Relaxed structures from a DFT study of As on Ga's site at the Ga core of the perfect 60° dislocation in GaP (F-43m)

They can include metastable forms and reference structures, such as a clean host or a free molecule. Learned potentials proposed many of the starting structures, and made any amorphous part.

The defect in the dipole's cell (AsGa287P288, charge -2), relaxed in r2SCAN:
576
Lattice="18.2202 -18.9769 -0.8794 21.7806 18.9769 0.4988 0 0 15.4207" pbc="T T T"
P 23.83 -0.395 -0.203
P 22.12 -3.555 0.007
Ga 17.615 -2.767 -0.009
Ga 24.338 -2.73 0.011
P 20.064 -6.718 0.147
Ga 22.282 -5.92 0.128
P 15.466 -3.609 0.072
P 19.862 -16.203 0.186
Ga 15.505 -15.415 0.234
Ga 22.148 -15.406 0.189
P 22.301 -13.032 0.217
Ga 24.573 -12.267 0.236
Ga 17.859 -12.247 0.243
P 17.901 -9.887 0.245
P 24.622 -9.87 0.215
Ga 20.117 -9.083 0.204
P 26.878 -6.632 0.192
Ga 15.629 -5.958 0.204
P 29.159 -3.263 0.16
P 15.646 -13.059 0.298
Ga 26.876 -9.052 0.253
Ga 29.129 -5.718 0.252
P 10.666 -0.662 0.267
Ga 13.515 -9.134 0.358
P 13.465 -6.803 0.361
Ga 11.187 -2.932 0.385
P 11.321 -9.916 0.482
Ga 31.592 -2.597 0.462
Ga 9.105 -6.137 0.589
P 38.928 -0.42 0.617
P 32.273 -0.238 0.61
Ga 34.598 0.43 0.644
P 6.883 -6.788 0.697
P 9.098 -3.847 0.707
Ga 4.989 -2.748 0.842
Ga 29.177 0.685 0.786
P 35.071 2.757 0.779
Ga 30.835 3.786 0.908
Ga 33.099 6.743 0.913
P 5.535 -0.428 1.033
Ga 7.879 0.3 1.044
Ga 1.197 0.427 1
P 30.877 6.086 1.032
P 8.494 2.635 1.108
Ga 28.663 9.872 1.13
P 28.7 2.991 1.17
Ga 10.913 3.327 1.235
P 10.881 5.784 1.215
Ga 26.483 6.83 1.245
P 13.132 9.096 1.233
P 26.449 9.153 1.245
P 24.326 5.955 1.329
Ga 13.126 6.671 1.286
P 19.874 9.08 1.335
Ga 15.389 9.885 1.302
Ga 22.092 9.884 1.315
P 22.149 12.248 1.336
P 15.455 12.276 1.299
Ga 17.727 13.038 1.345
Ga 24.363 13.071 1.305
P 15.62 2.731 1.42
Ga 24.461 3.599 1.386
P 17.693 5.916 1.367
Ga 19.913 6.712 1.368
P 17.931 15.404 1.394
P 24.541 15.428 1.374
Ga 20.216 16.216 1.41
P 13.861 -0.512 1.504
P 22.306 2.756 1.478
Ga 17.839 3.544 1.453
Ga 16.01 0.371 1.604
P 20.519 -0.417 1.696
P 27.218 -0.276 1.714
Ga 22.694 0.406 1.69
P 18.755 -3.572 1.94
Ga 20.944 -2.764 1.906
P 25.575 -3.493 1.981
Ga 14.345 -2.813 1.98
Ga 27.814 -2.576 2.001
Ga 18.791 -15.401 2.121
Ga 21.192 -12.239 2.145
P 21.242 -9.868 2.134
Ga 23.483 -9.076 2.132
P 16.738 -6.748 2.132
P 23.447 -6.697 2.071
Ga 18.929 -5.932 2.067
Ga 25.685 -5.871 2.096
P 16.547 -16.227 2.15
P 18.952 -13.037 2.163
Ga 14.572 -12.268 2.24
P 27.997 -9.903 2.199
Ga 16.795 -9.104 2.178
P 30.267 -6.6 2.206
P 14.599 -9.921 2.271
Ga 12.367 -6.041 2.304
Ga 32.558 -5.874 2.336
P 12.256 -3.72 2.291
Ga 10.218 -9.176 2.431
P 32.726 -3.487 2.369
Ga 35.079 -2.75 2.445
P 10.198 -6.867 2.489
P 35.636 -0.421 2.543
Ga 5.844 -5.972 2.649
Ga 37.905 0.402 2.551
As 31.193 0.636 2.555
P 5.935 -3.632 2.746
Ga 8.146 -2.973 2.675
Ga 34.089 3.583 2.729
P 31.852 2.892 2.812
P 34.143 5.926 2.823
P 2.233 -0.392 2.921
P 8.767 -0.706 2.998
Ga 4.518 0.417 2.957
P 5.019 2.758 2.994
Ga 7.369 3.482 3.03
Ga 29.78 6.815 2.981
P 29.766 9.128 3.036
Ga 27.652 3.72 3.121
P 7.468 5.881 3.05
P 27.592 6.049 3.14
Ga 9.752 6.641 3.121
Ga 12.009 9.944 3.14
P 12.171 2.615 3.201
P 14.301 5.892 3.237
P 16.519 9.081 3.238
P 23.182 9.093 3.24
Ga 25.374 9.918 3.187
P 25.41 12.26 3.22
Ga 12.618 0.242 3.321
P 25.554 2.808 3.33
Ga 14.407 3.5 3.306
P 21.033 5.923 3.305
Ga 16.542 6.699 3.28
Ga 23.228 6.734 3.26
Ga 18.76 9.869 3.261
P 18.829 12.239 3.27
Ga 21.069 13.043 3.271
P 21.273 15.407 3.327
Ga 23.518 16.248 3.314
P 18.999 2.751 3.407
Ga 21.191 3.559 3.391
P 17.189 -0.425 3.578
P 23.869 -0.398 3.649
Ga 19.366 0.395 3.584
Ga 26.024 0.488 3.571
Ga 17.616 -2.767 3.846
P 15.466 -3.61 3.926
P 22.122 -3.555 3.863
Ga 24.342 -2.738 3.866
P 19.864 -16.201 4.041
Ga 22.15 -15.404 4.043
P 20.065 -6.717 4.002
P 26.883 -6.633 4.046
Ga 22.284 -5.921 3.983
P 29.169 -3.271 4.011
Ga 15.506 -15.416 4.092
P 22.302 -13.031 4.072
Ga 24.575 -12.266 4.091
Ga 17.86 -12.247 4.097
P 17.901 -9.887 4.101
P 24.623 -9.87 4.07
Ga 20.118 -9.083 4.059
Ga 26.879 -9.054 4.109
Ga 15.628 -5.959 4.059
Ga 29.139 -5.729 4.104
P 10.664 -0.665 4.122
P 15.645 -13.059 4.155
Ga 13.514 -9.135 4.213
P 13.464 -6.804 4.215
Ga 11.186 -2.935 4.24
P 11.32 -9.919 4.335
Ga 31.63 -2.629 4.281
Ga 9.104 -6.141 4.444
P 38.943 -0.42 4.466
P 32.355 -0.297 4.451
Ga 34.653 0.423 4.48
P 6.882 -6.794 4.552
P 9.097 -3.851 4.562
Ga 4.988 -2.746 4.697
P 35.066 2.761 4.655
Ga 30.869 3.75 4.837
Ga 33.104 6.74 4.778
P 5.533 -0.426 4.889
Ga 7.878 0.3 4.9
Ga 1.206 0.429 4.854
P 30.887 6.06 4.869
P 8.493 2.636 4.964
Ga 28.662 9.865 4.987
P 28.713 2.993 5.059
Ga 10.912 3.326 5.09
P 10.88 5.783 5.07
Ga 13.125 6.669 5.141
Ga 26.503 6.782 5.09
P 13.131 9.093 5.089
P 26.458 9.117 5.092
P 15.456 12.27 5.148
P 17.69 5.917 5.223
P 24.332 5.944 5.186
Ga 19.91 6.713 5.224
P 19.871 9.081 5.191
Ga 15.389 9.881 5.155
Ga 22.088 9.886 5.171
P 22.147 12.25 5.192
Ga 17.727 13.036 5.198
Ga 24.36 13.078 5.156
P 17.934 15.403 5.246
P 24.539 15.433 5.229
P 15.618 2.731 5.275
P 22.316 2.753 5.334
Ga 17.836 3.544 5.308
Ga 24.476 3.589 5.262
Ga 20.22 16.217 5.262
P 13.859 -0.512 5.357
P 20.53 -0.416 5.547
Ga 16.008 0.371 5.457
Ga 22.71 0.403 5.538
P 27.168 -0.342 5.574
P 18.756 -3.569 5.794
P 25.579 -3.502 5.838
Ga 14.344 -2.813 5.835
Ga 20.946 -2.764 5.762
Ga 29.101 0.827 5.783
P 23.447 -6.699 5.926
Ga 18.931 -5.929 5.922
Ga 27.844 -2.639 5.886
P 16.552 -16.225 6.006
Ga 18.792 -15.4 5.976
P 18.953 -13.036 6.017
Ga 21.193 -12.238 6
P 21.242 -9.868 5.989
Ga 16.801 -9.096 6.034
Ga 23.483 -9.078 5.988
P 16.741 -6.743 5.987
Ga 25.686 -5.88 5.952
Ga 14.586 -12.25 6.1
P 14.607 -9.908 6.127
P 27.997 -9.905 6.056
P 30.266 -6.604 6.063
P 12.255 -3.721 6.145
Ga 12.367 -6.042 6.16
Ga 32.559 -5.879 6.183
P 32.734 -3.494 6.212
Ga 10.219 -9.178 6.288
P 10.198 -6.869 6.343
Ga 35.082 -2.75 6.297
P 35.662 -0.426 6.389
Ga 37.922 0.405 6.399
Ga 31.399 0.657 6.442
Ga 5.843 -5.97 6.501
Ga 8.146 -2.973 6.529
P 5.935 -3.631 6.6
Ga 34.081 3.626 6.612
P 31.887 2.937 6.729
P 34.166 5.958 6.687
P 2.229 -0.391 6.781
Ga 4.515 0.416 6.814
P 5.018 2.758 6.85
Ga 29.795 6.794 6.838
P 8.767 -0.705 6.853
Ga 7.368 3.482 6.886
P 7.467 5.88 6.906
P 29.771 9.114 6.885
P 27.601 6.038 7.008
Ga 9.751 6.64 6.977
Ga 12.008 9.941 6.996
Ga 25.372 9.92 7.021
P 12.171 2.615 7.057
Ga 27.685 3.71 7.074
P 14.3 5.893 7.093
Ga 16.541 6.7 7.136
Ga 23.228 6.733 7.113
P 16.518 9.083 7.094
P 23.181 9.092 7.09
Ga 18.759 9.871 7.117
P 18.826 12.241 7.126
P 25.409 12.262 7.065
Ga 21.066 13.046 7.127
Ga 12.619 0.243 7.176
P 25.578 2.786 7.194
Ga 14.407 3.501 7.162
Ga 21.191 3.559 7.244
P 21.033 5.923 7.156
P 21.27 15.41 7.184
Ga 23.516 16.249 7.17
P 18.998 2.752 7.259
P 17.187 -0.424 7.428
Ga 19.363 0.395 7.431
P 23.862 -0.406 7.508
Ga 26.023 0.456 7.49
P 22.121 -3.558 7.717
Ga 17.615 -2.766 7.7
Ga 24.343 -2.747 7.729
Ga 22.283 -5.924 7.839
P 15.466 -3.608 7.781
P 19.861 -16.202 7.898
Ga 15.501 -15.422 7.95
Ga 22.146 -15.406 7.9
P 22.3 -13.033 7.928
Ga 24.573 -12.268 7.947
P 24.622 -9.872 7.926
Ga 20.118 -9.084 7.915
P 20.064 -6.718 7.857
P 26.881 -6.636 7.905
Ga 15.629 -5.957 7.914
P 29.181 -3.282 7.882
P 15.65 -13.061 8.011
Ga 17.862 -12.249 7.954
P 17.903 -9.887 7.956
Ga 26.877 -9.056 7.965
Ga 29.138 -5.732 7.963
P 10.664 -0.664 7.977
Ga 13.515 -9.132 8.071
P 13.465 -6.801 8.071
Ga 11.187 -2.933 8.094
Ga 31.658 -2.644 8.141
P 11.321 -9.914 8.194
Ga 9.105 -6.139 8.297
P 32.393 -0.368 8.257
P 38.931 -0.418 8.33
Ga 34.648 0.402 8.32
P 6.884 -6.792 8.401
P 9.098 -3.849 8.416
P 35.068 2.751 8.51
Ga 4.987 -2.747 8.553
Ga 33.098 6.743 8.64
P 5.531 -0.427 8.746
Ga 1.198 0.427 8.714
Ga 30.857 3.756 8.713
P 30.88 6.068 8.745
Ga 7.877 0.3 8.755
P 8.492 2.636 8.819
Ga 28.665 9.867 8.834
Ga 10.912 3.327 8.946
P 10.88 5.784 8.926
Ga 26.484 6.826 8.924
P 13.131 9.096 8.946
P 26.45 9.149 8.931
P 28.731 2.926 9.001
P 24.332 5.941 9.032
Ga 13.125 6.671 8.998
P 19.872 9.082 9.046
Ga 15.389 9.886 9.011
Ga 22.09 9.887 9.024
P 15.452 12.276 9.005
P 22.146 12.251 9.046
Ga 24.361 13.074 9.008
P 15.62 2.732 9.13
Ga 24.481 3.58 9.121
P 17.691 5.919 9.078
Ga 19.912 6.714 9.078
Ga 17.724 13.04 9.055
P 17.93 15.406 9.105
P 24.538 15.43 9.083
Ga 20.214 16.219 9.12
P 13.862 -0.509 9.212
P 22.314 2.755 9.184
Ga 17.838 3.546 9.162
Ga 16.011 0.373 9.311
P 20.515 -0.419 9.393
Ga 22.687 0.403 9.387
P 27.184 -0.337 9.451
P 18.754 -3.571 9.648
Ga 20.943 -2.765 9.615
P 25.57 -3.507 9.698
Ga 14.346 -2.81 9.69
Ga 27.828 -2.621 9.733
Ga 18.786 -15.403 9.834
P 21.24 -9.871 9.845
Ga 23.48 -9.081 9.843
P 16.741 -6.743 9.842
P 23.443 -6.704 9.782
Ga 18.931 -5.93 9.777
Ga 25.679 -5.881 9.81
P 16.545 -16.23 9.866
P 18.951 -13.039 9.875
Ga 21.191 -12.241 9.856
P 27.997 -9.904 9.912
Ga 16.802 -9.096 9.888
P 30.264 -6.599 9.925
Ga 14.586 -12.25 9.953
P 14.609 -9.908 9.982
Ga 12.37 -6.036 10.015
P 12.257 -3.716 10.001
Ga 10.222 -9.166 10.143
Ga 32.558 -5.877 10.05
P 32.731 -3.502 10.09
Ga 29.099 0.791 10.051
P 10.201 -6.859 10.199
Ga 35.072 -2.747 10.157
Ga 31.451 0.582 10.206
P 35.626 -0.421 10.262
Ga 37.891 0.401 10.263
Ga 5.846 -5.972 10.354
Ga 8.148 -2.973 10.384
P 5.936 -3.632 10.454
Ga 34.073 3.619 10.464
P 34.17 5.954 10.541
P 2.224 -0.393 10.639
P 31.895 2.9 10.577
P 8.768 -0.705 10.707
Ga 4.511 0.416 10.671
P 5.017 2.757 10.705
Ga 7.367 3.482 10.741
Ga 29.782 6.828 10.69
P 29.77 9.141 10.742
P 7.467 5.88 10.762
P 27.567 6.136 10.846
Ga 9.751 6.641 10.833
P 12.172 2.617 10.912
Ga 27.648 3.832 10.859
P 14.301 5.895 10.948
P 23.183 9.093 10.943
Ga 12.007 9.946 10.854
Ga 25.373 9.923 10.878
P 25.41 12.264 10.92
Ga 12.621 0.244 11.031
P 25.585 2.787 11.042
Ga 14.409 3.502 11.017
P 21.035 5.924 11.009
Ga 16.541 6.705 10.992
Ga 23.232 6.733 10.962
P 16.516 9.089 10.952
Ga 18.759 9.873 10.972
P 18.824 12.244 10.983
Ga 21.066 13.047 10.982
P 21.266 15.411 11.042
Ga 23.513 16.246 11.026
P 18.999 2.752 11.113
Ga 21.193 3.559 11.096
P 17.189 -0.423 11.285
Ga 19.366 0.396 11.288
Ga 25.964 0.422 11.314
P 23.803 -0.408 11.356
P 15.467 -3.606 11.636
P 22.113 -3.562 11.573
Ga 17.617 -2.765 11.555
Ga 24.33 -2.741 11.58
P 20.061 -6.721 11.713
Ga 22.279 -5.926 11.694
P 29.175 -3.258 11.732
P 19.86 -16.204 11.753
Ga 15.488 -15.428 11.807
Ga 22.146 -15.407 11.755
P 22.3 -13.033 11.784
Ga 17.857 -12.252 11.809
Ga 24.573 -12.267 11.803
P 17.9 -9.89 11.811
P 24.622 -9.871 11.781
Ga 20.116 -9.086 11.77
Ga 26.877 -9.051 11.821
P 26.881 -6.631 11.76
Ga 15.631 -5.954 11.77
Ga 29.134 -5.71 11.821
P 10.665 -0.661 11.832
P 15.645 -13.066 11.866
Ga 13.519 -9.126 11.924
P 13.468 -6.797 11.926
P 11.326 -9.904 12.048
Ga 11.188 -2.931 11.95
Ga 31.657 -2.588 12
Ga 9.107 -6.136 12.154
P 38.915 -0.416 12.19
P 32.302 -0.307 12.208
Ga 34.571 0.39 12.196
P 6.884 -6.786 12.261
P 9.099 -3.846 12.272
Ga 4.989 -2.748 12.407
P 35.059 2.737 12.364
Ga 30.866 3.791 12.523
Ga 33.104 6.757 12.485
P 5.533 -0.428 12.599
Ga 7.878 0.3 12.61
Ga 1.188 0.426 12.571
Ga 29.04 0.855 12.635
P 30.885 6.097 12.587
P 8.493 2.636 12.674
Ga 28.664 9.874 12.694
P 28.674 3.143 12.796
Ga 10.913 3.327 12.801
P 10.881 5.785 12.781
Ga 26.474 6.844 12.792
P 13.131 9.098 12.802
P 26.447 9.163 12.799
P 17.693 5.918 12.932
P 24.328 5.947 12.888
Ga 13.126 6.672 12.853
Ga 19.914 6.713 12.932
P 19.874 9.082 12.9
Ga 15.388 9.892 12.872
Ga 22.092 9.886 12.878
P 22.148 12.249 12.9
P 15.449 12.284 12.873
Ga 17.722 13.043 12.913
Ga 24.363 13.072 12.866
P 24.54 15.428 12.938
P 15.621 2.732 12.985
P 22.313 2.759 13.04
Ga 17.838 3.545 13.016
Ga 24.479 3.585 12.952
P 17.923 15.41 12.966
Ga 20.208 16.219 12.979
P 13.863 -0.51 13.068
Ga 16.012 0.372 13.167
P 20.511 -0.418 13.258
P 27.127 -0.286 13.301
Ga 22.682 0.408 13.251
P 18.753 -3.571 13.505
P 25.574 -3.489 13.547
Ga 14.346 -2.811 13.546
Ga 20.942 -2.764 13.471
P 23.446 -6.698 13.637
Ga 18.929 -5.931 13.633
Ga 27.82 -2.562 13.569
P 16.547 -16.23 13.718
Ga 18.788 -15.403 13.688
P 18.951 -13.039 13.729
Ga 21.191 -12.24 13.711
P 21.241 -9.869 13.7
Ga 16.798 -9.1 13.743
Ga 23.482 -9.077 13.698
P 16.739 -6.746 13.698
Ga 25.682 -5.866 13.661
Ga 14.575 -12.259 13.804
P 14.605 -9.914 13.837
P 27.998 -9.902 13.767
P 30.264 -6.592 13.777
Ga 12.37 -6.037 13.87
Ga 32.553 -5.854 13.917
P 12.257 -3.716 13.857
Ga 10.221 -9.168 13.998
P 32.713 -3.464 13.962
Ga 35.064 -2.743 14.019
P 10.201 -6.86 14.056
P 35.603 -0.417 14.125
Ga 37.877 0.401 14.127
Ga 31.043 0.664 14.124
Ga 5.845 -5.97 14.213
Ga 8.148 -2.972 14.24
P 5.936 -3.63 14.31
Ga 34.041 3.599 14.299
P 31.843 2.903 14.413
P 34.155 5.939 14.388
P 2.227 -0.394 14.49
Ga 4.514 0.415 14.524
Ga 29.784 6.822 14.543
P 8.769 -0.705 14.562
P 5.018 2.756 14.56
Ga 7.368 3.482 14.596
P 7.468 5.881 14.617
P 29.77 9.137 14.601
Ga 27.631 3.836 14.732
P 27.567 6.139 14.715
Ga 9.752 6.642 14.688
Ga 25.372 9.924 14.746
Ga 12.008 9.95 14.707
P 12.172 2.616 14.767
P 14.302 5.894 14.803
Ga 16.543 6.701 14.846
Ga 23.229 6.735 14.818
P 16.52 9.084 14.806
P 23.182 9.094 14.801
Ga 18.762 9.871 14.827
P 18.828 12.241 14.837
P 25.41 12.264 14.782
Ga 21.069 13.044 14.837
Ga 12.621 0.243 14.886
P 25.565 2.813 14.9
Ga 14.409 3.501 14.872
P 21.034 5.924 14.867
P 21.27 15.408 14.894
Ga 23.516 16.244 14.881
P 18.998 2.752 14.97
Ga 21.19 3.56 14.951
P 17.187 -0.425 15.144
Ga 19.363 0.395 15.149
Ga 25.981 0.469 15.183
